Computed values

InGaAl4P2As4 (space group Cm)
functional: PET-OMat-S (machine-learned potential)
lowest Γ-point phonon frequency excluding acoustic modes (imaginary reported as negative): 62.78 cm⁻¹

CaO2 (space group Pna21), -1% biaxial strain in the (001) plane
functional: GGA-PBEsol
lowest Γ-point phonon frequency excluding acoustic modes (imaginary reported as negative): 133.1 cm⁻¹
mean high-frequency relative permittivity: 3.529
mean long-wavelength refractive index: 1.879
experiment: unstrained CaO2 (tetragonal, I4/mmm): refractive index 1.895 (at 589 nm)